We ran hybrid DFT (HSE06) on Ba4AsO6 (space group R-3c) and found that its bulk modulus B_0 is 62 GPa. We ran DFT (PBEsol) on TaRhCoPt (space group Pmmm, orthorhombic) (uniaxial strain ε = +1% along [001]) and found that its a-axis length is 3.723 Å, its length of lattice vector b is 3.811 Å, its lattice constant c is 3.902 Å, its mass density is 16.13 g/cc, its average nearest-neighbour interatomic distance is 2.664 Å and its min. Ta–1NN distance is 2.664 Å.